Simulation summary

At the DFT-LDA level, polar orthorhombic (Pca21) Hf0.5Zr0.5O2 with Sc on 6.25% of the cation sites and compensating vacancies on 1.56% of the O sites ((001)-oriented film at -2% epitaxial strain, biaxial, one Hf15Zr15Sc2O63 special quasirandom structure, uniform switching through the Pbcm phase, oxygen ions passing through the cation planes) (remark: not checked against measurements) shows a ferroelectric switching barrier of 130.2 meV per formula unit, an energy of the switched state referenced to the as-built state, dopants staying on the same sites of 2.2 meV per formula unit and a P_sp (half the switching charge along c) of 66.7 μC cm⁻². According to HSE06 on r2SCAN+rVV10 geometries, polar orthorhombic (Pca21) ZrO2 with Ce on 6.25% of the cation sites, with the dopants filling adjacent cation planes in turn, normal to the polar phase's c axis (stress-free, Zr30Ce2O64 cell, lowest unconstrained path found for polarization reversal in 32 formula units) (remark: not checked against measurements; its saddle is one of uniform reversal) has a ferroelectric switching barrier of 27.7 meV per formula unit. According to DFT (PBEsol), wurtzite AlN with 16.7% Mg and 8.33% Ta on the cation sublattice ((0001) epitaxial film, biaxial strain of +1%, alloy modelled by one Al36Mg8Ta4N48 SQS, spatially uniform P reversal passing through hexagonal BN-like layers) (remark: not checked against measurements) has a ferroelectric switching barrier of 214.4 meV per formula unit, an energy of the switched state referenced to the as-built state, dopants staying on the same sites of 6.3 meV per formula unit and a P_sp (half the switching charge along c) of 120.6 μC cm⁻². According to DFT (PBEsol), polar orthorhombic (Pca21) ZrO2 with Sc on 6.25% of the cation sites and compensating vacancies on 1.56% of the O sites ((111)-oriented film at 0% epitaxial strain, biaxial, one Zr30Sc2O63 special quasirandom structure, uniform switching through the Pbcm phase, oxygen ions passing through the cation planes) (remark: not checked against measurements) has a ferroelectric switching barrier of 137.2 meV per formula unit, an energy of the switched state referenced to the as-built state, dopants staying on the same sites of 1.5 meV per formula unit and a P_sp (half the switching charge along c) of 66.2 μC cm⁻². At the DFT (PBEsol) level, polar orthorhombic (Pca2_1) Hf0.5Zr0.5O2, Al on 6.25% of cation sites, compensating O vacancies on 1.56% of O sites, uncompensated O vacancies on 1.56% of O sites (no applied stress, one quasirandom Hf15Zr15Al2O62 supercell, lowest-energy route found for polarity inversion of 32 f.u., path unconstrained) (remark: not checked against measurements; the saddle is unconfirmed; a path that begins at a vacancy wasn't tried) shows a ferroelectric switching barrier of 58.9 meV per formula unit. According to r2SCAN meta-GGA, Ga-substituted wurtzite Al0.67Sc0.33N (16.7% cation-site substitution) ((0001) epitaxial film, biaxial strain of +2%, alloy modelled by one Al24Sc16Ga8N48 SQS, spatially uniform P reversal passing through hexagonal BN-like layers) (remark: not checked against measurements) has a ferroelectric switching barrier of 163.9 meV per formula unit and an energy of the switched state referenced to the as-built state, dopants staying on the same sites of 2.6 meV per formula unit. At the HSE06 on r2SCAN+rVV10 geometries level, polar orthorhombic (Pca21) Hf0.5Zr0.5O2 with Gd on 6.25% of the cation sites and compensating vacancies on 1.56% of the O sites ((111)-oriented film at 0% epitaxial strain, biaxial, one Hf15Zr15Gd2O63 special quasirandom structure, uniform switching through the Pbcm phase, oxygen ions passing through the cation planes) (remark: not checked against measurements) shows a ferroelectric switching barrier of 171.2 meV per formula unit. According to r2SCAN+rVV10, polar orthorhombic (Pca21) HfO2 with W on 6.25% of the cation sites and compensating vacancies on 3.12% of the cation sites (stress-free, one quasi-random Hf29W2O64 cell, uniform polarization reversal with oxygen crossing the cation planes, through Pbcm) (remark: not checked against measurements) has a ferroelectric switching barrier of 155.9 meV per formula unit, an energy of the switched state referenced to the as-built state, dopants staying on the same sites of 2.9 meV per formula unit and a P_sp (half the switching charge along c) of 68.4 μC cm⁻². At the HSE06 on r2SCAN+rVV10 geometries level, aluminum- and yttrium-doped Pca2_1 Hf0.5Zr0.5O2 with the two dopants on 6.25% and 6.25% of the cation sites respectively and 3.12% of the O sites vacant for charge compensation (no applied stress, one quasirandom Hf14Zr14Al2Y2O62 supercell, lowest-energy route found for polarity inversion of 32 f.u., path unconstrained) (remark: not checked against measurements) shows a ferroelectric switching barrier of 58.6 meV per formula unit. At the r2SCAN+rVV10 level, cerium-doped Hf0.5Zr0.5O2 in the polar Pca2_1 phase, Ce on 6.25% of cation sites ((111) thin film, +1% epitaxial strain, one Hf15Zr15Ce2O64 SQS supercell, lowest unconstrained path found for ferroelectric switching of 32 f.u.) (remark: not checked against measurements; its saddle is one of uniform reversal) shows a ferroelectric switching barrier of 44.7 meV per formula unit. According to r2SCAN+rVV10, polar orthorhombic (Pca21) HfO2 with Al on 6.25% of the cation sites, Y on 6.25% of the cation sites and compensating vacancies on 3.12% of the O sites (stress-free, one quasi-random Hf28Al2Y2O62 cell, lowest unconstrained path found for polarization reversal in 32 formula units) (remark: not checked against measurements; the polar phase is strongly distorted) has a ferroelectric switching barrier of 27.5 meV per formula unit. According to DFT-LDA, titanium-doped HfO2 in the polar Pca2_1 phase, Ti on 12.5% of cation sites (0 GPa, one Hf28Ti4O64 quasirandom supercell, spatially uniform +P to −P switching, cross-plane oxygen motion through Pbcm) (remark: not checked against measurements) has a ferroelectric switching barrier of 131.8 meV per formula unit, an energy of the switched state referenced to the as-built state, dopants staying on the same sites of -0.1 meV per formula unit and a P_sp (half the switching charge along c) of 67.6 μC cm⁻². At the HSE06 on r2SCAN+rVV10 geometries level, wurtzite GaN with 8.33% Ca and 8.33% Ge on the cation sublattice (fully relaxed, one Ga40Ca4Ge4N48 SQS, uniform switching through the layered hexagonal (P6_3/mmc) structure) (remark: not checked against measurements) shows a ferroelectric switching barrier of 430.1 meV per formula unit. At the DFT (PBEsol) level, wurtzite AlN with Sc on 25% of the cation sites (stress-free, one quasi-random Al36Sc12N48 cell, uniform polarization reversal through the layered hexagonal structure) (remark: not checked against measurements) shows a ferroelectric switching barrier of 85.4 meV per formula unit and an energy of the switched state referenced to the as-built state, dopants staying on the same sites of 3.4 meV per formula unit. At the HSE06 on r2SCAN+rVV10 geometries level, polar orthorhombic (Pca2_1) Hf0.5Zr0.5O2, Ge on 3.12% of cation sites, uncompensated O vacancies on 3.12% of O sites (stress-free, single Zr16Hf15GeO62 special quasirandom structure, collective polarization reversal through the nonpolar tetragonal intermediate) (remark: not checked against measurements) shows a ferroelectric switching barrier of 43.8 meV per formula unit. At the DFT-LDA level, polar orthorhombic (Pca21) HfO2 with Mg on 3.12% of the cation sites and compensating vacancies on 1.56% of the O sites ((001)-oriented film at -3% epitaxial strain, biaxial, one Hf31MgO63 special quasirandom structure, uniform switching through the t-phase) (remark: not checked against measurements) shows a ferroelectric switching barrier of 62.5 meV per formula unit, an energy of the switched state referenced to the as-built state, dopants staying on the same sites of 12.8 meV per formula unit and a P_sp (half the switching charge along c) of 60.4 μC cm⁻². At the r2SCAN+rVV10 level, yttrium- and gallium-doped Pca2_1 ZrO2 with the two dopants on 3.12% and 3.12% of the cation sites respectively and 1.56% of the O sites vacant for charge compensation (stress-free, single Zr30YGaO63 special quasirandom structure, collective polarization reversal through the nonpolar tetragonal intermediate) (remark: not checked against measurements) shows a ferroelectric switching barrier of 23.9 meV per formula unit, an energy of the switched state referenced to the as-built state, dopants staying on the same sites of 21.0 meV per formula unit and a P_sp (half the switching charge along c) of 42.0 μC cm⁻². At the HSE06 on r2SCAN+rVV10 geometries level, cerium-doped HfO2 in the polar Pca2_1 phase, Ce on 6.25% of cation sites ((111) thin film, -3% epitaxial strain, one Hf30Ce2O64 SQS supercell, lowest unconstrained path found for ferroelectric switching of 32 f.u.) (remark: not checked against measurements; the path passes a structure below both polar states; the saddle is unconfirmed) shows a ferroelectric switching barrier of 6.9 meV per formula unit. According to DFT (PBEsol), Hf0.5Zr0.5O2 in space group Pca2₁ (No. 29) ((111)-oriented film at -2% epitaxial strain, biaxial, one Hf16Zr16O64 special quasirandom structure, uniform switching in which polar layers become spacers and vice versa) (remark: not checked against measurements) has a ferroelectric switching barrier of 46.1 meV per formula unit and a P_sp (half the switching charge along c) of 58.2 μC cm⁻². At the r2SCAN meta-GGA level, HfO2 in space group Pca2₁ (No. 29) ((101)-oriented film under +2% epitaxial (biaxial) strain, coherent switching in which polar and spacer layers interchange) (remark: not checked against measurements; another path to the same state is lower) shows a ferroelectric switching barrier of 51.7 meV per formula unit. At the HSE06 on r2SCAN+rVV10 geometries level, polar orthorhombic (Pca21) HfO2 with Ca on 3.12% of the cation sites and compensating vacancies on 1.56% of the O sites ((111) thin film, +3% epitaxial strain, one Hf31CaO63 SQS supercell, lowest unconstrained path found for ferroelectric switching of 32 f.u.) (remark: not checked against measurements) shows a ferroelectric switching barrier of 21.2 meV per formula unit. At the r2SCAN meta-GGA level, polar orthorhombic (Pca21) ZrO2 with Ca on 3.12% of the cation sites and compensating vacancies on 1.56% of the O sites ((111) film at +2% biaxial strain, one quasi-random Zr31CaO63 cell, uniform polarization reversal through the tetragonal structure) (remark: not checked against measurements) shows a ferroelectric switching barrier of 18.5 meV per formula unit, an energy of the switched state referenced to the as-built state, dopants staying on the same sites of 7.0 meV per formula unit and a P_sp (half the switching charge along c) of 40.1 μC cm⁻². At the DFT (PBEsol) level, La-substituted wurtzite Al0.75Sc0.25N (16.7% cation-site substitution) ((0001) epitaxial film, biaxial strain of -3%, alloy modelled by one Al28Sc12La8N48 SQS, spatially uniform P reversal passing through hexagonal BN-like layers) (remark: not checked against measurements) shows a ferroelectric switching barrier of 390.6 meV per formula unit, an energy of the switched state referenced to the as-built state, dopants staying on the same sites of -4.8 meV per formula unit and a P_sp (half the switching charge along c) of 119.3 μC cm⁻². According to HSE06 on r2SCAN+rVV10 geometries, polar orthorhombic (Pca21) Hf0.5Zr0.5O2 with Sm on 6.25% of the cation sites and compensating vacancies on 1.56% of the O sites (stress-free, one quasi-random Hf15Zr15Sm2O63 cell, uniform polarization reversal through the tetragonal structure) (remark: not checked against measurements; the tetragonal structure is distorted) has a ferroelectric switching barrier of 50.1 meV per formula unit. At the DFT-LDA level, polar orthorhombic (Pca21) HfO2 with Sc on 6.25% of the cation sites and F on 3.12% of the anion sites (stress-free, one quasi-random Hf30Sc2O62F2 cell, lowest unconstrained path found for polarization reversal in 32 formula units) (remark: not checked against measurements) shows a ferroelectric switching barrier of 49.9 meV per formula unit. At the DFT (PBEsol) level, polar o-ZrO2 co-doped on the cation sublattice with In (3.12%) and Nb (3.12%) (unstressed, a single quasi-random Zr30InNbO64 supercell, uniform P reversal in which polar and spacer layers trade places) (remark: not checked against measurements; another path to the same state is lower) shows a ferroelectric switching barrier of 96.0 meV per formula unit. At the r2SCAN meta-GGA level, Gd-substituted wurtzite AlN (16.7% cation-site substitution) ((0001) epitaxial film, biaxial strain of -3%, alloy modelled by one Al40Gd8N48 SQS, spatially uniform P reversal passing through hexagonal BN-like layers) (remark: not checked against measurements) shows a ferroelectric switching barrier of 564.4 meV per formula unit and an energy of the switched state referenced to the as-built state, dopants staying on the same sites of 9.4 meV per formula unit. At the HSE06 on r2SCAN+rVV10 geometries level, polar o-ZrO2 co-doped on the cation sublattice with Lu (6.25%) and Nb (6.25%) (no applied stress, one quasirandom Zr28Lu2Nb2O64 supercell, lowest-energy route found for polarity inversion of 32 f.u., path unconstrained) (remark: not checked against measurements; its saddle is one of uniform reversal) shows a ferroelectric switching barrier of 29.8 meV per formula unit. According to DFT (PBEsol), polar orthorhombic (Pca21) Hf0.5Zr0.5O2 with Ca on 3.12% of the cation sites and compensating vacancies on 1.56% of the O sites ((111) film at -1% biaxial strain, one quasi-random Zr16Hf15CaO63 cell, uniform polarization reversal through the tetragonal structure) (remark: not checked against measurements) has a ferroelectric switching barrier of 52.4 meV per formula unit, an energy of the switched state referenced to the as-built state, dopants staying on the same sites of 19.3 meV per formula unit and a P_sp (half the switching charge along c) of 51.3 μC cm⁻². At the r2SCAN+rVV10 level, polar orthorhombic (Pca21) ZrO2 ((001) film at 0% biaxial strain, uniform polarization reversal with the polar and spacer layers swapping roles) (remark: not checked against measurements) shows a ferroelectric switching barrier of 44.1 meV per formula unit and a P_sp (half the switching charge along c) of 53.7 μC cm⁻². According to DFT (PBEsol), N-substituted o-HfO2 (Pca2₁, polar) with N on 3.12% of anion sites and compensating vacancies on 1.56% of O sites (Hf32O61N2 cell at zero stress, coherent polarization reversal via the tetragonal structure) (remark: not checked against measurements) has a ferroelectric switching barrier of 66.8 meV per formula unit, an energy of the switched state referenced to the as-built state, dopants staying on the same sites of 13.5 meV per formula unit and a P_sp (half the switching charge along c) of 50.5 μC cm⁻². At the DFT (PBEsol) level, polar o-Hf0.5Zr0.5O2 co-doped on the cation sublattice with Sc (12.5%) and Nb (12.5%) (no applied stress, one quasirandom Hf12Zr12Sc4Nb4O64 supercell, lowest-energy route found for polarity inversion of 32 f.u., path unconstrained) (remark: not checked against measurements) shows a ferroelectric switching barrier of 46.8 meV per formula unit.